## Mo((CH3)3CNH)N adsorbed on Mo/N-terminated β-Mo2N(001)
rev-vdW-DF2 results
shortest bond from adsorbate Mo to surface Mo: 2.64 Å
shortest bond from adsorbate N to surface Mo: 1.97 Å
longest C-C bond length within the adsorbate: 1.54 Å
longest Mo-N bond length within the adsorbate: 2.16 Å
C-N bond length within the adsorbate: 1.50 Å

## MoOCl$_4$ on Mo(110) with 10.7 preadsorbed O atoms per nm², slab cell with a surface area of 1.12 nm²
rev-vdW-DF2 results
remark: the layer rearranges into a higher form than its reference, and a lower one may exist; a pose with a barely broken bond is lower; an adsorbed state may be short-lived; it may split as it lands; the layer has a lower arrangement that the search missed
shortest bond from adsorbate Mo to surface Mo: 2.56 Å
shortest bond from adsorbate Cl to surface Mo: 2.59 Å
shortest bond from adsorbate O to surface Mo: 1.99 Å
longest Mo-Cl bond length within the adsorbate: 2.53 Å
Mo-O bond length within the adsorbate: 2.11 Å